Task: estimate the PBEsol result for Ti₂Nb₃CN₄ (No. 187).
Answer: ΔH_f -1.2 eV/atom

Task: estimate the r2SCAN+D3(BJ)+SOC result for Cd₄S₃Te (No. 38).
Answer: ΔH_f -0.7 eV/atom